Pt6 Si1 Y2 (110) in C2/m, No. 12, d_slab = 9.5 Å / PET-MAD-S 1.6 (machine-learned potential) / surface energy 1.85 J/m²